crystal	symmetry	case	functional	remark	result
CdGePSb	I212121	on the lattice of CdGePAs	HSE	-	calculated band-gap energy 0.93 eV
Ti3C2Ta	P63/mmc	-	SCAN+rVV10	-	average volume per atom 12.8 Å³ per atom
MgZnGeSe3S	P1	-	GGA-PBEsol	-	bulk elastic modulus 38 GPa
MgRuGa	Pmmm	under biaxial strain of +0.8% in the (100) plane	r2SCAN+rVV10	-	density of states within about 0.2 eV of the Fermi energy 0.608 states/eV per atom; average Fermi velocity 4.499 10⁵ m/s; strain energy 0.974 meV atom⁻¹; average in-plane normal stress (+ tensile, − compressive) 0.966 GPa
LaPrPt10	Immm	-	HSE	-	calculated band-gap energy 0.00 eV
WRuAl2	I4/mmm	-	GGA-PBEsol	without LO-TO splitting	highest-frequency Γ mode without LO–TO splitting 366 cm^-1
CsRbAu2H6	I-4m2	-	r²SCAN	-	formation energy from the elements -0.25 eV atom⁻¹
Na2CaSnSTe3	Cm	-	GGA-PBEsol	-	bulk elastic modulus 14 GPa